r²SCAN gives an In atom (bonded to 5 O; to 6 O without the defect; 2.10 Å from the defect) at an O vacancy with one H 3.3 Å away (charge -1; as H on metal; the missing O was bonded to 3 In and 1 Zn; the metals nearest to the vacant site are In at 1.7 Å, In at 2.1 Å, In at 2.5 Å, In at 2.7 Å and Zn at 3.7 Å) in a-In–Ga–Zn–O with cation ratio In:Ga:Zn = 3:1:2 (remark: not checked against measurements; a learned potential made the glass; it may ionize in a larger cell; metals trap two of the electrons, and in HSE06 such forms are almost never as stable as charge +1; without the cell's charged background, about 0.2 eV higher per unit of positive charge; with the core hole its sign may differ) an initial-state In 1s core-level shift (CLS) from the mean In binding energy in the defect-free film of 0.31 eV and an initial-state In 1s core-level binding energy shift relative to the same atom in the defect-free structure of 0.42 eV.

r²SCAN gives an In atom (bonded to 5 O; 2.98 Å from the defect) at interstitial H (charge -1; as H on metal; nearest metals Zn at 1.6 Å, In at 2.1 Å, In at 2.6 Å, In at 3.0 Å and In at 3.4 Å) in amorphous In-Ga-Zn oxide (In:Ga:Zn = 2:1:2) (remark: not checked against measurements; a learned potential made the glass; usually not the lowest form at this charge; without the cell's charged background, about 0.2 eV higher per unit of positive charge; with the core hole its sign may differ) an initial-state In 1s core-level shift (CLS) from the mean In binding energy in the defect-free film of 0.02 eV and an initial-state In 1s core-level binding energy shift relative to the same atom in the defect-free structure of -0.02 eV.

r²SCAN gives an In atom (bonded to 5 O; 2.71 Å from the defect) at interstitial H (charge +1; as a hydroxyl; nearest metals In at 2.3 Å, In at 2.6 Å, In at 2.7 Å, In at 2.9 Å and In at 3.3 Å) in a-In–Ga–Zn–O with cation ratio In:Ga:Zn = 3:1:1 (remark: not checked against measurements; a learned potential made the glass; includes a lasting rearrangement of the glass; without the cell's charged background, about 0.2 eV higher per unit of positive charge; with the core hole its sign may differ) an initial-state In 1s core-level shift (CLS) from the mean In binding energy in the defect-free film of -0.11 eV and an initial-state In 1s core-level binding energy shift relative to the same atom in the defect-free structure of 0.33 eV.

r²SCAN gives an In atom (bonded to 4 O and 2 H; to 5 O without the defect; 1.92 Å from the defect) at an O vacancy holding two H (charge 0; as two H on metals; the missing O was bonded to 2 In and 2 Zn; nearest metals Zn at 1.9 Å, In at 2.2 Å, In at 2.5 Å, Zn at 2.7 Å and Zn at 3.6 Å) in amorphous In-Zn oxide (In:Zn = 1:5) (remark: not checked against measurements; a learned potential made the glass; with the core hole its sign may differ) an initial-state In 1s core-level shift (CLS) from the mean In binding energy in the defect-free film of 0.32 eV and an initial-state In 1s core-level binding energy shift relative to the same atom in the defect-free structure of 0.12 eV.

r²SCAN predicts that an In atom (bonded to 4 O; to 5 O without the defect; 2.18 Å from the defect) at an O vacancy (charge 0; the missing O was bonded to 3 In and 1 Ga; nearest metals Ga at 1.5 Å, In at 2.2 Å, In at 2.2 Å, In at 2.8 Å and In at 3.6 Å) in a-In–Ga–Zn–O with cation ratio In:Ga:Zn = 10:1:1 (remark: not checked against measurements; a learned potential made the glass; the structure isn't a minimum in HSE06; includes a lasting rearrangement of the glass; with the core hole its sign may differ) has an initial-state In 1s core-level shift (CLS) from the mean In binding energy in the defect-free film of 0.14 eV and an initial-state In 1s core-level binding energy shift relative to the same atom in the defect-free structure of -0.09 eV.

r²SCAN predicts that an In atom (bonded to 6 O; 3.14 Å from the defect) at an O vacancy holding one H (charge +1; as H on metal; the missing O was bonded to 2 In and 2 Zn; nearest metals Zn at 1.8 Å, In at 2.0 Å, In at 2.5 Å, Zn at 2.7 Å and In at 3.5 Å) in a-In–Ga–Zn–O with cation ratio In:Ga:Zn = 2:1:3 (remark: not checked against measurements; a learned potential made the glass; without the cell's charged background, about 0.2 eV higher per unit of positive charge; with the core hole its sign may differ) has an initial-state In 1s core-level shift (CLS) from the mean In binding energy in the defect-free film of -0.15 eV and an initial-state In 1s core-level binding energy shift relative to the same atom in the defect-free structure of 0.07 eV.

r²SCAN gives an In atom (bonded to 6 O; 3.48 Å from the defect) at an O vacancy (charge +2; the missing O was bonded to 2 In and 1 Ga; nearest metals In at 2.0 Å, In at 2.1 Å, Ga at 2.4 Å, In at 2.9 Å and Ga at 3.4 Å) in amorphous In-Ga-O with In:Ga = 2:1 (remark: not checked against measurements; a learned potential made the glass; includes a lasting rearrangement of the glass; without the cell's charged background, about 0.2 eV higher per unit of positive charge; with the core hole its sign may differ) an initial-state In 1s core-level shift (CLS) from the mean In binding energy in the defect-free film of -0.36 eV and an initial-state In 1s core-level binding energy shift relative to the same atom in the defect-free structure of -0.32 eV.

r²SCAN gives an In atom (bonded to 5 O; 3.97 Å from the defect) at interstitial H (charge -1; as H on metal; nearest metals Zn at 1.6 Å, Zn at 1.7 Å, In at 3.0 Å, Zn at 3.0 Å and In at 3.1 Å) in amorphous In-Zn-O with In:Zn = 1:3 (remark: not checked against measurements; a learned potential made the glass; the structure isn't a minimum in HSE06; usually not the lowest form at this charge; without the cell's charged background, about 0.2 eV higher per unit of positive charge; with the core hole its sign may differ) an initial-state In 1s core-level shift (CLS) from the mean In binding energy in the defect-free film of -0.07 eV and an initial-state In 1s core-level binding energy shift relative to the same atom in the defect-free structure of -0.17 eV.

r²SCAN predicts that an In atom (with a share of the trapped electrons; neighbours O at 2.07, 2.12 and 2.13 Å; nearest metal In at 2.86 Å; 1.89 Å from the defect) at an O vacancy (charge 0; the missing O was bonded to 2 In and 2 Zn; nearest metals In at 1.9 Å, In at 1.9 Å, Zn at 2.2 Å, Zn at 2.3 Å and Ga at 3.4 Å) in a-InGaZnO4 (cooling rate 3 K/ps) (remark: not checked against measurements; a learned potential made the glass; with the core hole its sign may differ) has an initial-state In 1s core-level shift (CLS) from the mean In binding energy in the defect-free film of 0.50 eV and an initial-state In 1s core-level binding energy shift relative to the same atom in the defect-free structure of 0.53 eV.

r²SCAN gives an In atom (bonded to 4 O; to 5 O without the defect; 2.34 Å from the defect) at an O vacancy (charge +2; the missing O was bonded to 3 In; nearest metals In at 2.3 Å, In at 2.3 Å, In at 2.4 Å, Zn at 3.1 Å and In at 3.6 Å) in amorphous In-Zn-O with In:Zn = 2:1 (remark: not checked against measurements; a learned potential made the glass; without the cell's charged background, about 0.2 eV higher per unit of positive charge; with the core hole its sign may differ) an initial-state In 1s core-level shift (CLS) from the mean In binding energy in the defect-free film of 0.35 eV and an initial-state In 1s core-level binding energy shift relative to the same atom in the defect-free structure of 0.64 eV.

r²SCAN gives an In atom (bonded to 6 O; 2.99 Å from the defect) at interstitial H (charge +1; as a hydroxyl; nearest metals In at 2.7 Å, In at 2.7 Å, In at 2.8 Å, In at 2.9 Å and In at 3.0 Å) in amorphous In-Ga-O with In:Ga = 3:1 (remark: not checked against measurements; a learned potential made the glass; includes a lasting rearrangement of the glass; without the cell's charged background, about 0.2 eV higher per unit of positive charge; with the core hole its sign may differ) an initial-state In 1s core-level shift (CLS) from the mean In binding energy in the defect-free film of -0.16 eV and an initial-state In 1s core-level binding energy shift relative to the same atom in the defect-free structure of -0.03 eV.

r²SCAN gives an In atom (bonded to 6 O; 3.52 Å from the defect) at an O vacancy holding two H (charge +2; as one H on metal and a hydroxyl; the missing O was bonded to 3 In and 1 Ga; nearest metals In at 2.0 Å, In at 2.2 Å, Ga at 2.4 Å, In at 2.8 Å and In at 3.8 Å) in amorphous In-Ga-O with In:Ga = 1:1 (remark: not checked against measurements; a learned potential made the glass; without the cell's charged background, about 0.2 eV higher per unit of positive charge; with the core hole its sign may differ) an initial-state In 1s core-level shift (CLS) from the mean In binding energy in the defect-free film of 0.01 eV and an initial-state In 1s core-level binding energy shift relative to the same atom in the defect-free structure of 0.03 eV.

r²SCAN predicts that an In atom (bonded to 6 O; 2.92 Å from the defect) at interstitial H (charge +1; as a hydroxyl; nearest metals In at 2.5 Å, In at 2.6 Å, In at 2.8 Å, In at 2.9 Å and Ga at 3.1 Å) in a-In–Ga–Zn–O with cation ratio In:Ga:Zn = 2:3:1 (remark: not checked against measurements; a learned potential made the glass; without the cell's charged background, about 0.2 eV higher per unit of positive charge; with the core hole its sign may differ) has an initial-state In 1s core-level shift (CLS) from the mean In binding energy in the defect-free film of -0.71 eV and an initial-state In 1s core-level binding energy shift relative to the same atom in the defect-free structure of 0.15 eV.

r²SCAN gives an In atom (bonded to 6 O; 2.87 Å from the defect) at interstitial H (charge +1; as a hydroxyl; nearest metals Zn at 2.3 Å, In at 2.7 Å, Zn at 2.8 Å, In at 2.9 Å and Zn at 3.0 Å) in amorphous In-Zn-O with In:Zn = 1:2 (remark: not checked against measurements; a learned potential made the glass; includes a lasting rearrangement of the glass; without the cell's charged background, about 0.2 eV higher per unit of positive charge; with the core hole its sign may differ) an initial-state In 1s core-level shift (CLS) from the mean In binding energy in the defect-free film of -0.33 eV and an initial-state In 1s core-level binding energy shift relative to the same atom in the defect-free structure of -0.23 eV.

r²SCAN predicts that an In atom (bonded to 6 O; 3.94 Å from the defect) at an O vacancy (charge +2; the missing O was bonded to 1 In and 2 Ga; nearest metals In at 2.2 Å, Ga at 2.4 Å, Ga at 3.2 Å, In at 3.7 Å and Ga at 3.8 Å) in a-In–Ga–Zn–O with cation ratio In:Ga:Zn = 3:2:1 (remark: not checked against measurements; a learned potential made the glass; without the cell's charged background, about 0.2 eV higher per unit of positive charge; with the core hole its sign may differ) has an initial-state In 1s core-level shift (CLS) from the mean In binding energy in the defect-free film of 0.05 eV and an initial-state In 1s core-level binding energy shift relative to the same atom in the defect-free structure of 0.14 eV.

r²SCAN gives an In atom (bonded to 6 O; 2.66 Å from the defect) at interstitial H (charge +1; as a hydroxyl; nearest metals Zn at 2.4 Å, Zn at 2.4 Å, Zn at 2.5 Å, In at 2.7 Å and Zn at 2.8 Å) in a-In–Ga–Zn–O with cation ratio In:Ga:Zn = 1:1:2 (remark: not checked against measurements; a learned potential made the glass; includes a lasting rearrangement of the glass; without the cell's charged background, about 0.2 eV higher per unit of positive charge; with the core hole its sign may differ) an initial-state In 1s core-level shift (CLS) from the mean In binding energy in the defect-free film of 0.25 eV and an initial-state In 1s core-level binding energy shift relative to the same atom in the defect-free structure of -0.03 eV.